First-principles data

1. p(2×2)-reconstructed Si(100) (initially bare, buckled dimers) after an uptake of 10.2 Cl atoms nm⁻², one impact of a neutral 25 eV Ar atom, incident along the normal, aimed at a point 0.1 Å from the highest atom, which is Cl, on a line that passes 0.10 Å from Cl 1.0 Å above the top and 1.68 Å from Si at the top, slab at 0 K, depths below the host's highest atom, negative above it: r2SCAN molecular dynamics (remark: one trajectory, not a mean) rise in potential energy 86.1 fs into the simulation 13.07 eV, rise in potential energy 127 fs into the simulation 17.00 eV, rise in potential energy 211 fs into the simulation 16.63 eV, rise in potential energy 295 fs into the simulation 14.30 eV, rise in potential energy 337 fs into the simulation 12.58 eV, rise in potential energy 421 fs into the simulation 12.57 eV